First-principles data

Task: estimate the r2SCAN+U+rVV10 result for trigonal MnV5Cl12 (space group P-3m1, No. 164).
Answer: net magnetic moment 0.0 μB/atom

Task: estimate the r2SCAN result for tetragonal Sc2AsS (space group I41/amd, No. 141).
Answer: net magnetic moment 0.0 μB/atom